* Pca2_1 Hf0.5Zr0.5O2 (101) slab in vacuum (8 cation layers), c-axis polarization, alternating hafnium and zirconium planes, H2O uptake of 1 per 37 Å² per side: r²SCAN+rVV10 (remark: not checked against measurements; it may have no barrier to the lower form; only metastable) mid-film polar off-centering as a proportion of bulk, measured along the bulk off-centering direction 51 %, magnitude of the in-plane cation–anion polar displacement at the film center 0.154 Å, cation off-centering with respect to the anion sublattice in the middle of the film, toward the positive face 0.055 Å
* reaction intermediate for Si–O bond cleavage by OH⁻ in the SiO2 cluster model Si(OH)2F-OSi(OH)3 in aqueous solution, no further explicit waters, etchant at 1 mol/L, associative path; at this point: adduct: ωB97M-V/SMD//B3LYP-D4 Si-O WBO (bond to leaving group) 0.53, IAO partial charge of the central Si 1.91 e, IAO partial charge of the leaving oxygen atom -1.06 e
* oxygen vacancy (V_O) in the vicinity of the Si4O5N2/Si(001) interface, 2.8 Å from interface 1 in a-Si4O5N2, coordinated by 2 Si: HISS (remark: one site in one model; shallow levels aren't counted; includes a wider rearrangement of the stack) most stable charge state over the full Si bandgap 0.00 e
* ZrO2 (polar orthorhombic Pca2₁) doped with Lu on 6.25% of the cation sublattice and charge-balanced by vacancies on 1.56% of O sites, 0 GPa, one Zr30Lu2O63 quasirandom supercell, spatially uniform +P to −P switching, cross-plane oxygen motion through Pbcm: HSE06 on r²SCAN+rVV10 geometries computed band gap (at the transition state) 4.6 eV
* Ga-doped 3C-SiC (F-43m, 4.5×10²⁰ cm⁻³, 0.926% of Si sites substituted), periodic charge-neutral doping, pristine r2SCAN lattice constants, SOC not included: TASK on r²SCAN geometries (remark: the same calculation in HSE06 missed its lab check) computed energy gap change due to doping, between the band edges of host character -0.038 eV
* the reaction Rh(C2H4)2Cp(g) + 49/2 H2O2(g) → Rh(s) + 9 CO2(g) + 31 H2O(g): CCSD(T) with measured sublimation enthalpies ΔrH(298 K) -82.47 eV
* aqueous-phase silicon–oxygen bond cleavage by HF with participation of H3O⁺ in hydrogen silsesquioxane modeled as the SiH2(OH)–OSiH3 cluster, extra explicit H2O: 3, etchant: 1 mol/L, preassociated, mechanism: associative: ωB97M-V/SMD//B3LYP-D4 (remark: this method missed its lab check; the change with temperature is unreliable) largest free energy barrier at 80 °C measured from the reactants or any preceding minimum 69.1 kJ/mol, log10 of the per-bond transition state theory rate in s⁻¹ at 80 °C with 1 M preformed etchant complex 2.7
* amorphous InGaZnO4 of low density (5.24 g/cm³), O atom (neighbours Ga at 1.84 Å (which has 4 O), Ga at 1.85 Å (4 O), In at 2.16 Å (5 O); 2.94 Å from the defect) at an O vacancy (charge 0; the missing O was bonded to 2 Ga and 1 Zn; nearest metals Zn at 1.4 Å, Ga at 1.7 Å, Ga at 2.8 Å, Ga at 3.6 Å and In at 3.7 Å): LAK on r²SCAN geometries (remark: such values missed their lab check; a learned potential made the glass) NQCC C_Q for ¹⁷O 5.30 MHz, EFG tensor asymmetry 0.44